Calculated properties

Formula & Case & Method & Remark & Activation barrier from the adsorbed reactant [eV] \\
\hline
reaction Ru(chd)* → Ru* + chd* on Ru(10-15) & chd: 1,3-cyclohexadiene & optB88-vdW//rev-vdW-DF2 & the same calculation in rev-vdW-DF2 missed its lab check & 0.52 \\
reaction cyclo[CH(SiH2)CHCHCHCH]* → cyclo[CH(SiH)CHCHCHCH]* + H* on Ni/Si-terminated NiSi(010) (axes b < a < c) & - & RPBE//rev-vdW-DF2 & - & 0.18 \\